Computed values

Calculations on migration of H atoms along the symmetric Σ7 [-111] tilt grain boundary on the (321) plane in fcc Rh with DFT-PBEsol (remark: the same calculation in r2SCAN missed its lab check) yield an energy of substitutional H relative to the lowest-energy H configuration there of 0.90 eV and an energy of the H interstitial relative to the lowest-energy H configuration there of 0.00 eV.

With DFT-r2SCAN, we obtain for hydrogen diffusion along the coincidence-site-lattice interface between rhodium (111) and titanium-terminated TiN(111) (surface cell ratio 16:13, misorientation 13.9°, ε1 = -0.4% and ε2 = -0.4% in TiN) (remark: this method missed its lab check; an idealized interface) an energy of substitutional H relative to the lowest-energy H configuration there of 1.25 eV and an energy of the H interstitial relative to the lowest-energy H configuration there of 0.00 eV.

Calculations on H diffusion along the bcc Mo Σ3[1-10](111) STGB with DFT-r2SCAN (remark: this method missed its lab check) yield an energy of substitutional H relative to the lowest-energy H configuration there of 1.03 eV and an energy of the H interstitial relative to the lowest-energy H configuration there of 0.00 eV.